Formula, Symmetry, System, Method, Remark, Result
half-Heusler TiPtGe, F-43m, "Ni substituting for Pt, 1 in 8", PET-OMat-S (machine-learned potential), -, substitutional energy 0.71 eV
Zn4SeS3, Cm, -, HSE06+D3(BJ), -, calculated band gap 2.62 eV
NiCu intermetallic, P-6m2, "Fe substituting for Ni (site 3 of 3), Fe doping level: 6.67%", PBEsol, -, max. atomic spin moment ms 2.655 Bohr magnetons
Si3H, P-3m1, "atomically thin sheet, 2 layers thick", HSE06@PBE, -, calculated band gap 1.50 eV
Ga4P2AsSb, P3m1, -, PBE, -, ΔEf -0.27 eV per atom
cobalt nickel boride CoNiB2, C2/m, "(100) facet, film thickness 7.2 Å", PBE, -, "near-Fermi-level density of states (DOS, window half-width ≈ 0.2 eV) 0.624 states/eV per atom"
Fe, I4/mmm, "neutral vacancy, 32-atom supercell", PBE, -, "near-Fermi-level density of states (DOS, window half-width ≈ 0.4 eV) 1.295 states/eV per atom; spin polarization around the Fermi energy 0.03 %; total spin moment ms of the cell 2.543 Bohr magnetons; max. atomic spin moment ms 2.063 Bohr magnetons"
Si3Ge5, P-43m, "neutral Si on the Ge site (next to 4 Ge), 32-atom supercell", HSEsol, -, calculated largest spacing between adjacent energy levels near the Fermi level 0.919 eV; calculated HOMO-LUMO gap 0.919 eV
Ag2NaSbS4(100) surface, I-42m, film thickness 12.1 Å, PBE+D3(BJ), -, E_vac − E_CBM 4.35 eV
indium gallium aluminum selenide In2GaAlSe6, Cm, "atomically thin sheet, 1-layer slab", LDA, -, E_vac − E_CBM 4.58 eV
Na4SSe(101) surface, P4/mmm, film thickness 3.8 Å, r²SCAN, -, ⟨dNN⟩ 2.814 Å; geometric slab thickness excluding atomic radii 1.801 Å; shortest interatomic distance 2.788 Å
hafnium titanium silicide HfTiSi2, P21/m, "(010) facet, film thickness 3.7 Å", PET-OMAD-S (machine-learned potential), -, surface energy σ 2.10 J m⁻²
zinc-blende SiGe, F-43m, "(110) surface, 9.9 Å film, hydrogen-capped", PBEsol, -, ionisation energy 4.44 eV
FeNiB2, P21/m, "(010) surface, 4.5 Å film", PBEsol, doubtful, ⟨dNN⟩ 1.925 Å; geometric slab thickness excluding atomic radii 2.912 Å; shortest interatomic distance 1.770 Å
HfP, Fm-3m, "(001) surface, 10.5 Å film", PBE, -, "near-Fermi-level density of states (DOS, window half-width ≈ 0.2 eV) 0.584 states/eV per atom"
BaSrBi, Imm2, "(100) surface, 10.3 Å film", MACE-MPA-0 (machine-learned potential), -, surface energy σ 0.28 J m⁻²